| Crystal | Symmetry | Case | Functional | Result |
|---|---|---|---|---|
| CsCl-type RhIn | Pm-3m | Ge substituting for In, 1 in 16 | GGA-PBEsol | DOS within ~0.4 eV of EF 0.547 states/eV per atom |
| La3 O2 Sn1 | No. 139 | neutral La self-interstitial, 30-atom host supercell | r²SCAN | displacement d_max of the most displaced host atom 1.332 Å |